| compound | symmetry | theory | result |
|---|---|---|---|
| PdTaSi | Pnma, orthorhombic | DFT-r2SCAN | total DOS at the Fermi energy calculated with SOC 0.52 per eV per atom |
| ordered Hf2Ga0.5Al0.5 | P4/mcc, tetragonal | DFT-r2SCAN | principal component of the electric field gradient at the hafnium site 11.7 ×10²¹ V/m²; ηQ(Hf) 0.75; magnitude of e²qQ/h at the Hf site 956 MHz; highest zero-field quadrupole resonance frequency of the Hf nuclei 192 MHz; principal component of the electric field gradient at the gallium site 7.76 ×10²¹ V/m²; ηQ(Ga) 0.00 |
| CrCa2O4 | Pna21, orthorhombic | r²SCAN+U | total magnetic moment per atom 0.00 μB/atom |
| InCo4Zr | F-43m, cubic | DFT-r2SCAN | mean Zr Bader volume 13.5 Å3; mean Co Bader volume 13.2 Å3; mean In Bader volume 17.4 Å3 |
| Pt3Pd12Ni | P4/mmm, tetragonal | DFT-r2SCAN | shortest Ni–Pd bond length 2.69 Å; first-neighbor distance r(Pd–Pd) 2.69 Å; shortest Pd–Pt bond length 2.75 Å |
| SrCu2P2 | I4/mmm | DFT-r2SCAN | first-neighbor distance r(P–P) 2.39 Å; shortest Cu–P bond length 2.41 Å; shortest Sr–P bond length 3.15 Å |
| BiInSc6 | P4/mmm, tetragonal | DFT-r2SCAN | single-crystal elastic constant C11 95.4 GPa; single-crystal elastic constant C12 49.8 GPa; single-crystal elastic constant C13 47.7 GPa; single-crystal elastic constant C33 97.5 GPa; single-crystal elastic constant C44 52.5 GPa; single-crystal elastic constant C66 52.7 GPa |
| Ru3Ni3Nb2 | Pmmm, orthorhombic | DFT-r2SCAN | principal component of the electric field gradient at the niobium site 0.41 ×10²¹ V/m²; ηQ(Nb) 0.52; magnitude of e²qQ/h at the Nb site 3.20 MHz; highest zero-field quadrupole resonance frequency of the Nb nuclei 0.522 MHz |
| Tl2CuCrBr6 | Fm-3m | r²SCAN+U+rVV10 | magnitude of the Cr spin magnetic moment with spin-orbit coupling 3.10 μ_B |
| PuCu3Se3 | R-3, rhombohedral | DFT-r2SCAN | atomic volume 20.4 A^3/atom |
| Au2Fe | I4/mmm, tetragonal | DFT-r2SCAN | Im ε_inter at ħω = 0.5 eV 83; Im ε_inter at ħω = 0.75 eV 70; Im ε_inter at ħω = 1 eV 44; Im ε_inter at ħω = 1.25 eV 33; Im ε_inter at ħω = 1.5 eV 23; Im ε_inter at ħω = 2 eV 18 |
| FeCo7 | Cmmm | DFT-r2SCAN | single-crystal elastic constant C44 152 GPa; single-crystal elastic constant C55 154 GPa; single-crystal elastic constant C66 36.5 GPa |